Simulation summary

Q: What does PET-OMat-S (machine-learned potential) give for VPd₅ (space group Cmmm, orthorhombic) (remark: without LO-TO splitting)?
A: The highest Γ-point phonon frequency is 214 cm⁻¹.